Calculated properties

DFT (r2SCAN) gives rhombohedral Ba-Cu-Al compound BaCuAl2 in R-3m, No. 166 an average Ba Bader charge of 1.10 e, an average Cu Bader charge of -1.92 e and an average Al Bader charge of 0.41 e. DFT (r2SCAN) predicts that trigonal Li-Pb compound Li7Pb2 in P-3m1, No. 164 has an average Li Bader charge of 0.85 e and an average Pb Bader charge of -2.96 e. DFT (r2SCAN) gives half-Heusler LuNiBi in F-43m, No. 216 an average Lu Bader charge of 1.57 e, an average Ni Bader charge of -0.84 e and an average Bi Bader charge of -0.73 e. r2SCAN+rVV10 gives Y4Bi3P in Cmmm an average Y Bader charge of 1.74 e, an average Bi Bader charge of -1.67 e and an average P Bader charge of -1.95 e. r2SCAN+U gives tetragonal BiFe2PaO8 (bismuth iron protactinium oxide) in I-4m2, No. 119 an average Bi Bader charge of 2.57 e, an average Fe Bader charge of 1.85 e, an average Pa Bader charge of 3.06 e and an average O Bader charge of -1.17 e. DFT (r2SCAN) gives Ni3S8 in R-3 an average Ni Bader charge of 0.77 e and an average S Bader charge of -0.29 e. r2SCAN+rVV10 predicts that orthorhombic RbCuMgS2 (rubidium copper magnesium sulfide) in Cmme, No. 67 has an average Rb Bader charge of 0.83 e, an average Cu Bader charge of 0.30 e, an average Mg Bader charge of 1.66 e and an average S Bader charge of -1.39 e. DFT (r2SCAN) gives tetragonal Sc-Ir-Ga compound ScIr2Ga in P4/mmm, No. 123 an average Sc Bader charge of 1.62 e, an average Ir Bader charge of -1.20 e and an average Ga Bader charge of 0.77 e. DFT (r2SCAN) predicts that tetragonal Mo-Pt-In compound MoPt12In3 in P4/mmm, No. 123 has an average Mo Bader charge of 1.31 e, an average Pt Bader charge of -0.39 e and an average In Bader charge of 1.12 e. r2SCAN+U gives rhombohedral KCoF6 (potassium cobalt fluoride) in R-3m, No. 166 an average K Bader charge of 0.93 e, an average Co Bader charge of 2.13 e and an average F Bader charge of -0.51 e. r2SCAN+rVV10 gives triclinic C8H22Al2F2N2O8P2 in P-1, No. 2 an average N Bader charge of -1.13 e, an average H Bader charge of 0.13 e, an average Al Bader charge of 2.60 e, an average C Bader charge of 0.14 e, an average P Bader charge of 3.91 e and an average O Bader charge of -1.62 e. DFT (r2SCAN) predicts that K3O(NO2) in I4cm has an average K Bader charge of 0.82 e, an average N Bader charge of 0.41 e and an average O Bader charge of -0.95 e. DFT (r2SCAN) gives monoclinic LiVO2F2 in P2_1/m, No. 11 an average Li Bader charge of 0.93 e, an average V Bader charge of 2.39 e, an average O Bader charge of -0.92 e and an average F Bader charge of -0.74 e. DFT (r2SCAN) predicts that rhombohedral Mg3CrTa3N8 (magnesium chromium tantalum nitride) in R-3m, No. 166 has an average Mg Bader charge of 1.73 e, an average Cr Bader charge of 1.58 e, an average Ta Bader charge of 2.58 e and an average N Bader charge of -1.82 e. DFT (r2SCAN) gives Zr3MnIr2 in P4/mmm an average Zr Bader charge of 1.47 e, an average Mn Bader charge of -0.78 e and an average Ir Bader charge of -1.81 e. DFT (r2SCAN) predicts that hexagonal Tm-Zn-Ga compound TmZnGa in P6_3/mmc, No. 194 has an average Tm Bader charge of 1.53 e, an average Zn Bader charge of -0.54 e and an average Ga Bader charge of -0.99 e.